r²SCAN+rVV10 predicts that orthorhombic MgCd₂Se₂S [Cmc2₁, no. 36] has a volume of 26 Å³ per atom.